First-principles data

- orthorhombic Pca2_1 HfO2 with Y and Si on 12.5% and 6.25% of the cation sites and compensating V_O on 3.12% of the O sites, cell relaxed to zero stress, single Hf26Y4Si2O62 SQS, all units switched together through Pbcm, oxygen penetrating the cation planes: HSE06 on r2SCAN+rVV10 geometries (remark: not checked against measurements; the polar phase is strongly distorted) switching barrier 213.9 meV per formula unit
- orthorhombic Pca2_1 HfO2 with La and Ce on 6.25% and 3.12% of the cation sites and compensating V_O on 1.56% of the O sites, zero stress, single Hf29La2CeO63 SQS cell, homogeneous polarization switching with polar and spacer layers interchanged: HSE06 on r2SCAN+rVV10 geometries (remark: not checked against measurements; may be too low, as this method's own top may lie elsewhere; another path to the same state is lower) switching barrier 43.5 meV per formula unit
- Mg-Zr co-doped wurtzite GaN with 12.5% Mg and 12.5% Zr on the cation sites, σ = 0, Ga36Mg6Zr6N48 SQS (one configuration), lowest path found for P reversal of 48 f.u., no constraint on the path: DFT-r2SCAN (remark: not checked against measurements) switching barrier 83.4 meV per formula unit
- gadolinium-doped wurtzite GaN (16.7% of cation sites), (0001) thin film, in-plane biaxial strain +2%, one Ga40Gd8N48 quasirandom supercell, homogeneous ferroelectric switching along the path through the planar h-BN-like configuration: DFT (LDA) (remark: not checked against measurements) switching barrier 367.0 meV per formula unit, energy of the reversed state relative to the start, with the dopants left in place 2.2 meV per formula unit
- polar orthorhombic (Pca21) HfO2 with Nb on 6.25% of the cation sites and N on 3.12% of the anion sites, zero stress, single Hf30Nb2O62N2 SQS cell, homogeneous polarization switching with polar and spacer layers interchanged: r2SCAN+rVV10 (remark: not checked against measurements) switching barrier 80.4 meV per formula unit, energy of the reversed state relative to the start, with the dopants left in place 0.4 meV per formula unit, spontaneous polarization (half the charge switched along c) 54.9 μC/cm²
- gadolinium-doped wurtzite AlN (16.7% of cation sites), (0001) film, +1% biaxial strain, one Al40Gd8N48 SQS, lowest-barrier unconstrained switching path found, 48 f.u.: r2SCAN+rVV10 (remark: not checked against measurements) switching barrier 62.2 meV per formula unit
- polar orthorhombic (Pca21) ZrO2 with Gd on 6.25% of the cation sites and F on 3.12% of the anion sites, stress-free, one quasi-random Zr30Gd2O62F2 cell, lowest unconstrained path found for polarization reversal in 32 formula units: r2SCAN+rVV10 (remark: not checked against measurements) switching barrier 35.1 meV per formula unit
- polar orthorhombic (Pca21) Hf0.5Zr0.5O2 with Gd on 6.25% of the cation sites and compensating vacancies on 1.56% of the O sites, (111) film at -1% biaxial strain, one quasi-random Hf15Zr15Gd2O63 cell, uniform polarization reversal with the polar and spacer layers swapping roles: r2SCAN+rVV10 (remark: not checked against measurements) switching barrier 49.5 meV per formula unit, energy of the reversed state relative to the start, with the dopants left in place 20.0 meV per formula unit, spontaneous polarization (half the charge switched along c) 51.1 μC/cm², spontaneous polarization (normal to the film) 30.1 μC/cm²
- vacancy-compensated Y-doped Pca2₁ ZrO2 (Y on 6.25% of cation sites, vacancies on 1.56% of O sites) with the dopants filling adjacent cation planes normal to b in turn, Zr30Y2O63 cell, zero applied stress, homogeneous P reversal with polar → spacer and spacer → polar layer transformation: r2SCAN+rVV10 (remark: not checked against measurements) switching barrier 28.5 meV per formula unit, energy of the reversed state relative to the start, with the dopants left in place 9.7 meV per formula unit, spontaneous polarization (half the charge switched along c) 48.0 μC/cm²
- Pca2_1 ZrO2:Si (6.25% of cation sites) with the dopants placed in successive adjacent cation planes perpendicular to the polar phase's c axis, stress-free conditions, Zr30Si2O64 computational cell, concerted polarization reversal of the whole cell via the tetragonal state: DFT-r2SCAN (remark: not checked against measurements) switching barrier 2.5 meV per formula unit, energy of the reversed state relative to the start, with the dopants left in place -20.3 meV per formula unit, spontaneous polarization (half the charge switched along c) 42.5 μC/cm²
- polar Pca2₁ phase of ZrO2 with 3.12 cat.% Ti, zero stress, single Zr31TiO64 SQS cell, homogeneous polarization switching with polar and spacer layers interchanged: r2SCAN+rVV10 (remark: not checked against measurements; the band's highest image may be no saddle; another path to the same state is lower) switching barrier 96.7 meV per formula unit
- polar Pca2₁ phase of Hf0.5Zr0.5O2 with 18.8 cat.% Ti, zero pressure, single Hf13Zr13Ti6O64 SQS realization, uniform (no nucleation or domain walls) switching through the tetragonal phase: HSE06 on r2SCAN+rVV10 geometries (remark: not checked against measurements; the tetragonal structure is distorted) switching barrier 40.0 meV per formula unit
- Pca2₁ HfO2 with 3.12% Mg on cation sites, compensated by vacancies on 1.56% of O sites, (111) film, +3% biaxial strain, one Hf31MgO63 SQS, lowest-barrier unconstrained switching path found, 32 f.u.: DFT-PBEsol (remark: not checked against measurements) switching barrier 16.3 meV per formula unit
- polar orthorhombic (Pca21) Hf0.5Zr0.5O2, (111) film at +2% biaxial strain, one quasi-random Hf16Zr16O64 cell, uniform polarization reversal with the polar and spacer layers swapping roles: HSE06 on r2SCAN+rVV10 geometries (remark: not checked against measurements; may be too low, as this method's own top may lie elsewhere; another path to the same state is lower) switching barrier 29.4 meV per formula unit
- Sc-doped wurtzite AlN with Sc on 16.7% of cation sites, filling adjacent (0001) planes one after another, zero stress, Al40Sc8N48 supercell, homogeneous polarization switching via the layered hexagonal phase: HSE06 on r2SCAN+rVV10 geometries (remark: not checked against measurements) switching barrier 155.9 meV per formula unit
- polar orthorhombic (Pca21) ZrO2 with Ge on 6.25% of the cation sites, (001) film at 0% biaxial strain, one quasi-random Zr30Ge2O64 cell, lowest unconstrained path found for polarization reversal in 32 formula units: DFT-PBEsol (remark: not checked against measurements) switching barrier 9.4 meV per formula unit
- orthorhombic Pca2_1 Hf0.5Zr0.5O2 with Gd and Ge on 6.25% and 3.12% of the cation sites and compensating V_O on 1.56% of the O sites, cell relaxed to zero stress, single Zr15Hf14Gd2GeO63 SQS, all units switched together through Pbcm, oxygen penetrating the cation planes: r2SCAN+rVV10 (remark: not checked against measurements) switching barrier 138.3 meV per formula unit, energy of the reversed state relative to the start, with the dopants left in place 10.6 meV per formula unit, spontaneous polarization (half the charge switched along c) 69.5 μC/cm²
- aluminum-doped wurtzite Ga0.75Sc0.25N (25% of cation sites), σ = 0, Ga24Sc12Al12N48 SQS (one configuration), lowest path found for P reversal of 48 f.u., no constraint on the path: r2SCAN+rVV10 (remark: not checked against measurements) switching barrier 84.8 meV per formula unit
- Hf-doped wurtzite AlN with Hf on 18.8% of cation sites and charge-compensating vacancies on 6.25% of cation sites, σ = 0, Al36Hf9N48 SQS (one configuration), lowest path found for P reversal of 48 f.u., no constraint on the path: DFT-r2SCAN (remark: not checked against measurements) switching barrier 49.3 meV per formula unit
- polar Pca2₁ ZrO2 with cation-site fractions of 12.5% Y and 6.25% Mo, cell relaxed to zero stress, single Zr26Y4Mo2O64 SQS, all units switched together through Pbcm, oxygen penetrating the cation planes: DFT-r2SCAN (remark: not checked against measurements) switching barrier 162.9 meV per formula unit, energy of the reversed state relative to the start, with the dopants left in place 3.3 meV per formula unit, spontaneous polarization (half the charge switched along c) 73.5 μC/cm²
- polar orthorhombic (Pca21) HfO2 with Ti on 6.25% of the cation sites, stress-free, one quasi-random Hf30Ti2O64 cell, lowest unconstrained path found for polarization reversal in 32 formula units: HSE06 on r2SCAN+rVV10 geometries (remark: not checked against measurements) switching barrier 68.4 meV per formula unit
- Pca2₁ ZrO2 with 6.25% Be on cation sites, compensated by vacancies on 3.12% of O sites, cell relaxed to zero stress, single Zr30Be2O62 SQS, all units switched together through Pbcm, oxygen penetrating the cation planes: r2SCAN+rVV10 (remark: not checked against measurements) switching barrier 135.2 meV per formula unit, energy of the reversed state relative to the start, with the dopants left in place 15.2 meV per formula unit, spontaneous polarization (half the charge switched along c) 68.2 μC/cm²
- polar Pca2₁ phase of ZrO2 with 6.25 cat.% Ce, zero stress, single Zr30Ce2O64 SQS cell, homogeneous polarization switching with polar and spacer layers interchanged: HSE06 on r2SCAN+rVV10 geometries (remark: not checked against measurements) switching barrier 31.5 meV per formula unit
- polar orthorhombic (Pca21) HfO2 with Sc on 12.5% of the cation sites and F on 6.25% of the anion sites, σ = 0, Hf28Sc4O60F4 SQS (one configuration), lowest path found for P reversal of 32 f.u., no constraint on the path: r2SCAN+rVV10 (remark: not checked against measurements) switching barrier 48.7 meV per formula unit
- polar Pca2₁ phase of HfO2 with 6.25 cat.% Ti, ε = -1% (biaxial), (001) film, Hf30Ti2O64 SQS supercell, uniform P reversal, spacer and polar layers trading places: DFT-PBEsol (remark: not checked against measurements) switching barrier 79.8 meV per formula unit, energy of the reversed state relative to the start, with the dopants left in place 0.0 meV per formula unit, spontaneous polarization (half the charge switched along c) 58.2 μC/cm²
- gallium-doped wurtzite Al0.83Sc0.17N (33.3% of cation sites), zero stress, one Al24Ga16Sc8N48 SQS supercell, coherent switching path through the planar layered-hexagonal structure: DFT-r2SCAN (remark: not checked against measurements) switching barrier 260.0 meV per formula unit, energy of the reversed state relative to the start, with the dopants left in place 1.9 meV per formula unit
- polar Pca2₁ Hf0.5Zr0.5O2 with cation-site fractions of 3.12% Gd and 3.12% Ta, σ = 0, Hf15Zr15GdTaO64 SQS (one configuration), lowest path found for P reversal of 32 f.u., no constraint on the path: DFT-PBEsol (remark: not checked against measurements) switching barrier 48.6 meV per formula unit
- polar orthorhombic (Pca21) HfO2, (001) film at -3% biaxial strain, uniform polarization reversal with the polar and spacer layers swapping roles: DFT (LDA) (remark: not checked against measurements) switching barrier 81.2 meV per formula unit, spontaneous polarization (half the charge switched along c) 65.1 μC/cm²
- Ga-doped wurtzite Zn0.67Mg0.33O with Ga on 12.5% of cation sites and charge-compensating vacancies on 6.25% of cation sites, zero stress, one Zn23Mg16Ga6O48 SQS supercell, coherent switching path through the planar layered-hexagonal structure: DFT-PBEsol (remark: not checked against measurements) switching barrier 28.5 meV per formula unit, energy of the reversed state relative to the start, with the dopants left in place 14.4 meV per formula unit
- lutetium-doped wurtzite AlN (8.33% of cation sites), (0001) thin film, in-plane biaxial strain +3%, one Al44Lu4N48 quasirandom supercell, homogeneous ferroelectric switching along the path through the planar h-BN-like configuration: HSE06 on r2SCAN+rVV10 geometries (remark: not checked against measurements) switching barrier 200.2 meV per formula unit
- polar Pca2₁ phase of ZrO2 with 3.12 cat.% Si, σ = 0, Zr31SiO64 SQS (one configuration), lowest path found for P reversal of 32 f.u., no constraint on the path: r2SCAN+rVV10 (remark: not checked against measurements; the path passes a structure below both polar states) switching barrier 2.5 meV per formula unit
- polar orthorhombic (Pca21) ZrO2 with Ta on 12.5% of the cation sites and N on 6.25% of the anion sites, stress-free, one quasi-random Zr28Ta4O60N4 cell, uniform polarization reversal through the tetragonal structure: r2SCAN+rVV10 (remark: not checked against measurements) switching barrier 47.1 meV per formula unit, energy of the reversed state relative to the start, with the dopants left in place 1.1 meV per formula unit, spontaneous polarization (half the charge switched along c) 53.9 μC/cm²